tetragonal intermetallic Ca$_{3}$AgMg$_{2}$ (No. 123)
functional: GAM
density of states within about 0.2 eV of the Fermi level: 0.796 states/eV per atom